Calculated properties

Task: estimate the RPBE on rescaled r²SCAN geometries result for iodine in an interstitial position in Mo in Im-3m (most stable site, I next to 9 Mo, host Mo displaced off the lattice sites, I taken from HI with release of H2) (remark: not checked against measurements; the small cell strains the interstitial, raising its energy).
Answer: solution energy E_sol excluding zero-point energy 10.69 eV and solution energy with zero-point vibrational energy (ZPVE) evaluated at the r2SCAN level 10.72 eV

Q: What does PBEsol on r²SCAN geometries give for an extra Sn atom in porous organosilicate glass (SiCOH) with two methyl groups to three Si (charge +2, Fermi level at mid-gap, mean over cells' lowest sites) (remark: not checked against measurements; the glass is a bond-switching model)?
A: The solution energy relative to bulk Sn is 3.77 eV and the E_sol (ref. free Sn atom) is 0.20 eV.

Task: estimate the RPBE on r²SCAN geometries result for beryllium substituting for tungsten in WSi2 in I4/mmm (remark: not checked against measurements; may not be converged with the cell's size).
Answer: heat of solution of beryllium (references: bulk Be and bulk W) 3.34 eV

Task: estimate the RPBE on r²SCAN geometries result for zinc in an interstitial position in W in Pm-3n (remark: not checked against measurements).
Answer: solution energy of Zn relative to bulk Zn 6.63 eV

Q: What does PBEsol on rescaled r²SCAN geometries give for interstitial N in MoP in P-6m2 (most stable site, N next to 1 P and 3 Mo, host P displaced off the lattice sites, N taken from NH3 with release of H2) (remark: not checked against measurements)?
A: The solution energy E_sol excluding zero-point energy is 3.73 eV and the solution energy with zero-point vibrational energy (ZPVE) evaluated at the r2SCAN level is 3.35 eV.

Q: What does DFT-r2SCAN give for Ag on Au's site in AuAl2 in Fm-3m (remark: not checked against measurements)?
A: The heat of solution of silver (references: bulk Ag and bulk Au) is 1.48 eV.

Task: estimate the PBEsol on r²SCAN geometries result for potassium substituting for aluminum in Ni2Al3 in P-3m1 (the lowest of the inequivalent sites) (remark: not checked against measurements).
Answer: heat of solution of potassium (references: bulk K and bulk Al) 5.13 eV

Q: What does optB86b-vdW on r²SCAN geometries give for cadmium substituting for tungsten in WN in Pm-3m (remark: not checked against measurements)?
A: The heat of solution of cadmium (references: bulk Cd and bulk W) is 4.27 eV.

Task: estimate the RPBE on r²SCAN geometries result for Nb on Al's site in RhAl in Pm-3m (remark: not checked against measurements).
Answer: heat of solution of niobium (references: bulk Nb and bulk Al) 2.01 eV

Task: estimate the PBEsol on rescaled r²SCAN geometries result for interstitial O in V2N in P-31m (most stable site, O taken from H2O with release of H2) (remark: not checked against measurements).
Answer: solution energy E_sol excluding zero-point energy 0.26 eV and solution energy with zero-point vibrational energy (ZPVE) evaluated at the r2SCAN level 0.05 eV

Task: estimate the PBEsol on r²SCAN geometries result for Mg on Ta's site in Ta4N5 in I4/m (remark: not checked against measurements).
Answer: heat of solution of magnesium (references: bulk Mg and bulk Ta) 0.62 eV

Q: What does optB86b-vdW on r²SCAN geometries give for Ag on Zr's site in ZrC in Fm-3m (rich limits set by the pure elements or spontaneous vacancies, ignoring other compounds) (remark: not checked against measurements)?
A: The heat of solution of bulk silver at the Zr-rich limit is 6.47 eV and the heat of solution of bulk silver at the C-rich limit is 5.29 eV.

Q: What does PBEsol on rescaled RPBE geometries give for sulfur in an interstitial position in Co in Fm-3m (ferromagnetic, most stable site, S next to 6 Co, S taken from S2 gas) (remark: not checked against measurements)?
A: The solution energy E_sol excluding zero-point energy is 0.68 eV and the E_sol incl. RPBE ZPE is 0.73 eV.

Q: What does PBEsol on r²SCAN geometries give for gallium in an interstitial position in TaC in Fm-3m (remark: not checked against measurements; it pushes an atom of C off its site)?
A: The solution energy of Ga relative to bulk Ga is 8.68 eV.

Task: estimate the DFT-r2SCAN result for potassium substituting for iridium in IrSi in Pnma (rich limits set by the pure elements or spontaneous vacancies, ignoring other compounds) (remark: not checked against measurements).
Answer: heat of solution of bulk potassium at the Ir-rich limit 5.56 eV and heat of solution of bulk potassium at the Si-rich limit 4.09 eV

Q: What does PBEsol on r²SCAN geometries give for Rh on N's site in Ta2N in P-31m (the lowest of the inequivalent sites) (remark: not checked against measurements)?
A: The Rh impurity formation energy, referenced to bulk Rh and N2 is 7.14 eV.

Task: estimate the DD-PBE0 on r²SCAN geometries result for Ni interstitial in a-LaAlO3 (charge +3, Fermi level at mid-gap, mean over cells' lowest sites) (remark: not checked against measurements; a learned potential made the glass).
Answer: E_sol (ref. free Ni atom) -1.26 eV

Task: estimate the optB86b-vdW on r²SCAN geometries result for Os on Cu's site in CuAl2 in I4/mcm (remark: not checked against measurements).
Answer: heat of solution of osmium (references: bulk Os and bulk Cu) -0.38 eV

Task: estimate the DFT-r2SCAN result for zinc substituting for nickel in NiSi2 in Fm-3m (remark: not checked against measurements).
Answer: heat of solution of zinc (references: bulk Zn and bulk Ni) 3.38 eV

Q: What does PBEsol on r²SCAN geometries give for potassium substituting for nickel in NiAl in Pm-3m (remark: not checked against measurements; may not be converged with the cell's size)?
A: The heat of solution of potassium (references: bulk K and bulk Ni) is 6.58 eV.

Task: estimate the RPBE on r²SCAN geometries result for bismuth substituting for titanium in TiAl3 in I4/mmm (rich limits set by the pure elements or spontaneous vacancies, ignoring other compounds) (remark: not checked against measurements).
Answer: heat of solution of bulk bismuth at the Ti-rich limit 3.87 eV and heat of solution of bulk bismuth at the Al-rich limit 2.32 eV

Q: What does PBEsol on r²SCAN geometries give for beryllium substituting for nickel in Ni3Si in Pm-3m (rich limits set by the pure elements or spontaneous vacancies, ignoring other compounds) (remark: not checked against measurements)?
A: The heat of solution of bulk beryllium at the Ni-rich limit is -0.23 eV and the heat of solution of bulk beryllium at the Si-rich limit is -0.94 eV.

Task: estimate the optB86b-vdW on r²SCAN geometries result for silicon substituting for niobium in Nb4N3 in I4/mmm (the lowest of the inequivalent sites) (remark: not checked against measurements).
Answer: heat of solution of silicon (references: bulk Si and bulk Nb) 2.98 eV

Q: What does DFT-r2SCAN give for vanadium substituting for silicon in TaSi2 in P6_222 (rich limits set by the pure elements or spontaneous vacancies, ignoring other compounds) (remark: not checked against measurements)?
A: The heat of solution of bulk vanadium at the Ta-rich limit is 0.60 eV and the heat of solution of bulk vanadium at the Si-rich limit is 1.29 eV.

Task: estimate the PBEsol on r²SCAN geometries result for scandium substituting for titanium in TiSi2 in Cmcm (remark: not checked against measurements).
Answer: heat of solution of scandium (references: bulk Sc and bulk Ti) 0.21 eV

Q: What does PBEsol on r²SCAN geometries give for hafnium substituting for scandium in ScAl in Pm-3m (remark: not checked against measurements)?
A: The heat of solution of hafnium (references: bulk Hf and bulk Sc) is 0.49 eV.

Q: What does PBEsol on r²SCAN geometries give for W interstitial in a-Si2N2O (charge +2, Fermi level at mid-gap, mean over cells' lowest sites) (remark: not checked against measurements; a learned potential made the glass; the guest binds to a flaw of the glass in some cells; this method may prefer other sites)?
A: The solution energy relative to bulk W is 5.05 eV and the E_sol (ref. free W atom) is -4.10 eV.

Task: estimate the PBEsol on r²SCAN geometries result for interstitial Pt in NbSi2 in P6222 (remark: not checked against measurements).
Answer: solution energy of Pt relative to bulk Pt 2.41 eV

Task: estimate the PBEsol on r²SCAN geometries result for lanthanum substituting for silicon in Ti5Si3 in P6_3/mcm (rich limits set by the pure elements or spontaneous vacancies, ignoring other compounds) (remark: not checked against measurements).
Answer: heat of solution of bulk lanthanum at the Ti-rich limit 3.05 eV and heat of solution of bulk lanthanum at the Si-rich limit 5.29 eV

Task: estimate the DFT-r2SCAN result for gallium substituting for titanium in TiAlN2 in I4_1/amd (an ordered alloy) (remark: not checked against measurements).
Answer: heat of solution of gallium (references: bulk Ga and bulk Ti) 3.65 eV

Q: What does PBEsol on r²SCAN geometries give for iridium substituting for tantalum in TaN in P-6m2 (rich limits set by the pure elements or spontaneous vacancies, ignoring other compounds) (remark: not checked against measurements; may not be converged with the cell's size)?
A: The heat of solution of bulk iridium at the Ta-rich limit is 4.87 eV and the heat of solution of bulk iridium at the N-rich limit is 2.20 eV.

Task: estimate the DFT-r2SCAN result for sodium substituting for titanium in RuTi in Pm-3m (remark: not checked against measurements; may not be converged with the cell's size).
Answer: heat of solution of sodium (references: bulk Na and bulk Ti) 3.56 eV